Computed values

According to hybrid DFT (HSE06), an Os substitutional on Fe (OsFe) in ε-FeSi (1 in 16) (remark: doubtful: it includes the strain energy of another functional's geometry) has a substitutional energy of -0.80 eV.
At the BEEF-vdW level, the SnCd4S3Te2(11-20) surface [R3m, no. 160] (8.3 Å film) shows an EA of 4.06 eV.
At the vdW-DF-C09 level, a neutral Br-site vacancy (VBr) (1-fold site) in NbOBr3 [P-42_1m, no. 113] (40-atom cell) shows a calculated widest band gap in the vicinity of the Fermi level of 1.410 eV and a calculated ε(lowest unoccupied) − ε(highest occupied) of 0.269 eV.
According to DFT-PBEsol, AlCuMg2 [P4mm, no. 99] has a bulk modulus K of 61 GPa.
According to DFT (r2SCAN), F substituting for O in Ba2HfNbO6 [I4/mmm] (1 in 18) has a density of states within about 0.4 eV of the Fermi energy of 0.306 states/eV per atom.
At the HISS level, InAu2La3Mg3 [P-62m, no. 189] shows a calculated band gap of 0.00 eV.
According to DFT (r2SCAN), Ag3ICl2Br6 [C2/m] has a mean nearest-neighbour (NN) distance of iodine for a coordination number of 2 of 2.715 angstrom and a mean nearest-neighbour (NN) distance of chlorine for a coordination number of 2 of 2.476 angstrom.
According to hybrid DFT (HSE06), the AuBa2N(11-20) surface [R3m, no. 160] (4.0 Å film) has a calculated smallest direct gap of 1.749 eV.